DFT results

formula  space group  system  method  remark  result
α-Ga2O3  R-3c  interstitial C  DFT (r2SCAN)  -  d_min(C–O), q = +4 1.30 angstrom; d_min(C–O), q = +2 1.45 angstrom; d_min(C–O), q = -1 1.35 angstrom; d_min(C–O), q = -2 1.45 angstrom
clean Si(001)-(2×1) surface  -  reaction H2O(g) → OH* + H* (dissociative adsorption) at the two atoms of one dimer (bare Si and bare Si), surface cell area 2.36 nm²  rev-vdW-DF2//r2SCAN+rVV10  r2SCAN+rVV10 missed its lab check on barriers  E_a (relative to the adsorbed state) 0.35 eV; transition-state energy relative to the separated reactants -0.44 eV; activation energy of the reverse reaction 1.97 eV
zirconium monosilicide (ZrSi)  Cmcm  Si-rich by 0.2 at.%  r2SCAN + dilute-defect thermodynamics  this method missed its lab check on diffusion in compounds  effective activation energy for Si vacancy-mediated diffusion along the a axis at 300 °C (formation + migration) 7.82 eV; E_a = E_f + E_m for diffusion along [100] mediated by Zr antisite-vacancy pairs at 300 °C, effective value 14.72 eV; Q_eff for a-axis diffusion via divacancies at 300 °C, E_f + E_m 5.95 eV; Q_eff (E_f + E_m) for diffusion via Si interstitials, ∥ a, 300 °C 4.57 eV
gas-phase reaction SiH3N(C(CH3)(NCH3))(CH3) → SiH3NC(CH3)(NCH3) + CH3  -  -  CCSD(T)//PBE0-D3(BJ)  not checked against measurements; a species has a lower, rearranged form  molar enthalpy of reaction at 298 K 345.1 kJ/mol
non-crystalline In-Ga oxide of metal composition In:Ga = 1:1  -  O atom (bonded to 1 In and 3 Ga; to 3 Ga without the defect; 3.34 Å from the defect) at an O vacancy holding one H (charge -1; as H on metal; the missing O was bonded to 1 In and 2 Ga; nearest metals In at 1.5 Å, Ga at 1.7 Å, Ga at 2.7 Å, Ga at 3.5 Å and In at 3.7 Å)  DFT (r2SCAN)  not checked against measurements; a learned potential made the glass; metals trap two of the electrons, and in HSE06 such forms are almost never as stable as charge +1; without the cell's charged background, about 0.2 eV higher per unit of positive charge; with the core hole its sign may differ  initial-state chemical shift of the O 1s binding energy from its mean in the defect-free film -0.13 eV; O 1s BE shift (initial state only, same atom, defective minus pristine) -0.50 eV
Ta(CH3)3Cl2 adsorbed on N-terminated ε-TaN(10-11)  -  -  rev-vdW-DF2  some starts fell apart, so it may be short-lived  C–H bond length in the adsorbate 1.15 angstrom; maximum Ta-Cl bond length within the adsorbate 2.66 angstrom
silica (SiO2)  -  recoiling O atom, α-quartz structure, PKA coordinated by 2 Si, 180-atom supercell, T = 0 K, recoil direction ~3° from [11-20] and 22° from the direction to a bonded neighbor, impact parameter 0.3 Å to the O atom 4.9 Å ahead  r2SCAN molecular dynamics  -  max. PKA displacement (E_PKA = 11.9 eV) 1.43 angstrom; max. PKA displacement (E_PKA = 14.3 eV) 1.68 angstrom; max. PKA displacement (E_PKA = 17.2 eV) 1.96 angstrom; max. PKA displacement (E_PKA = 20.6 eV) 2.28 angstrom; max. PKA displacement (E_PKA = 24.8 eV) 2.61 angstrom; max. PKA displacement (E_PKA = 29.7 eV) 3.40 angstrom
zinc oxide (ZnO)  -  nitrogen-vacancy pair (N(O)–V(Zn)), lowest-energy configuration for each charge state  DD-r2SCAN  not checked against measurements  lowest eigenvalue of the elastic dipole tensor in charge state -2, with the Fermi level at the VBM (positive for lattice expansion) 1.2 eV; intermediate principal value of the force dipole tensor (elastic dipole, positive for dilation of the crystal) in the -2 charge state, E_F at the valence band top 3.3 eV; highest principal component of the elastic dipole tensor, P_max (charge state -2, Fermi level at the valence band maximum, positive for expansion of the host) 3.4 eV
gaseous Hf(EtCp)(NMe2)2  -  name: bis(dimethylamido)(ethylcyclopentadienyl)hafnium  r2SCAN-D4//ωB97X-D3(BJ)  not checked against measurements; more diffuse functions might bind the anion more  adiabatic EA 0.10 eV; vertical detachment energy (VDE) of the anion 0.14 eV
reaction in which two HF molecules split the Si–C bond of SiF3–CH3 (a cluster model of a low-dielectric-constant organosilicate) in water  -  associative reaction path, 1 M etchant as a preformed complex, 3 added explicit waters  r2SCAN-D4/SMD//B3LYP-D4  this method missed its lab check; the change with temperature is unreliable  log10 k (Eyring, per bond, k in s⁻¹, 80 °C, 1 M preassociated etchant) -6.8
dissociative attachment process e + BFCl2 → F⁻ + BCl2 in the gas phase  -  -  CCSD(T)//ωB97X-D3(BJ)  not checked against measurements  thermochemical threshold E_th(0 K) 3.75 eV
bare (0001) face of beta-Si3N4  -  C atom (bonded to H and 2 C) of intact adsorbed aniline, 0.67 nm⁻² coverage  r2SCAN ΔSCF on r2SCAN+rVV10 geometries  its lab check passed, but had no case like this; the surface is metastable, as it has a lower form  C 1s core ionization energy (relative to the vacuum level of the surface with no adsorbate, calibrated using one experimental peak) 290.57 eV
the gas-phase dissociation GaCl2(AsH3)⁻ → GaCl2⁻ + AsH3  -  -  ωB97M-V//ωB97X-D3(BJ)  not checked against measurements  dissociation energy at 0 K 0.16 eV
bare W(110)  -  reaction AlCl3 → AlCl2* + Cl* at a full inhibitor layer of butanethiol (bound by BuSH → C4H9* + S* + ½ H2; 2.7 per nm²), less one molecule per cell,, 1.48 nm² cell  rev-vdW-DF2//r2SCAN+rVV10  not checked against measurements; other bonds change too  E(adsorbed products) − E(separated reactants) -2.70 eV
strontium subnitride (Sr2N)  R-3m  r²SCAN geometry  LAK  without dispersion, so weakly bound layers or chains may lie too far apart  ρ₀λ product along a (constant mean free path approximation) 26.1 ×10⁻¹⁶ Ω m²; (ρ₀λ)_c, constant mean free path 291 ×10⁻¹⁶ Ω m²; ρλ (constant λ, from direction-averaged σ) 37.4 ×10⁻¹⁶ Ω m²
Al at the Σ11 (113)[1-10] symmetric tilt grain boundary in fcc Ir  -  substitutional (Ir replaced), solute loading 1.17 atoms per nm²  LAK + Landauer transport  the same calculation in r2SCAN missed its lab check on pure metals' clean boundaries; may not be converged  impurity-induced excess boundary resistance (resistance × area) 0.076 fΩ m²; areal resistance 0.375 fΩ m²; average electron reflection coefficient 42.9 %; Landauer conductance per unit area 1.144 ×10¹⁵ S/m²